Simulation summary

- amorphous In2O3, In atom (bonded to 5 O; 3.21 Å from the defect) at interstitial H (charge -1; as a hydroxyl; nearest metals In at 2.6 Å, In at 2.7 Å, In at 3.0 Å, In at 3.2 Å and In at 3.2 Å): LAK on r²SCAN geometries (remark: such values missed their lab check, which had only other elements; a learned potential made the glass; it may ionize in a larger cell; metals trap two of the electrons, and in HSE06 such forms are almost never as stable as charge +1; includes a lasting rearrangement of the glass) ¹¹⁵In quadrupolar coupling constant C_Q 195 MHz
- amorphous In-Zn oxide (In:Zn = 5:1), In atom (bonded to 5 O at 2.08 to 2.19 Å), defect-free, quenched sample 2: r²SCAN with semicore states (remark: such values missed their lab check, which had only other elements; a learned potential made the glass; the sign means little, as η is near 1) ¹¹⁵In quadrupolar coupling constant C_Q 265 MHz
- amorphous InGaZnO4 of low density (5.24 g/cm³), In atom (bonded to 5 O; 2.68 Å from the defect) at an O vacancy holding one H (charge -1; as H on metal; the missing O was bonded to 1 In, 1 Ga and 1 Zn; nearest metals Zn at 1.5 Å, Ga at 1.9 Å, In at 2.2 Å, Zn at 2.7 Å and In at 3.1 Å): HSE06 on r²SCAN geometries (remark: such values missed their lab check, which had only other elements; a learned potential made the glass; metals trap two of the electrons, and in HSE06 such forms are almost never as stable as charge +1; the sign means little, as η is near 1) ¹¹⁵In quadrupolar coupling constant C_Q 190 MHz
- a-InGaO (In:Ga = 3:1), In atom (bonded to 5 O and 1 H; to 5 O without the defect; 2.18 Å from the defect) at interstitial H (charge -1; as H on metal; nearest metals In at 1.8 Å, In at 2.2 Å, In at 2.5 Å, In at 3.0 Å and In at 3.1 Å): LAK on r²SCAN geometries (remark: such values missed their lab check, which had only other elements; a learned potential made the glass; usually not the lowest form at this charge) ¹¹⁵In quadrupolar coupling constant C_Q 353 MHz